Calculated properties

[DFT (r2SCAN)] BaMgPF [P4/nmm], at 300 K: phonon frequency below which 50% of the heat is carried = 55 cm⁻¹, phonon frequency below which 90% of the heat is carried = 215 cm⁻¹
[r²SCAN+rVV10] ordered Ba0.25Sr0.75S [#65], at 300 K: phonon frequency below which 50% of the heat is carried = 47 cm⁻¹, phonon frequency below which 90% of the heat is carried = 127 cm⁻¹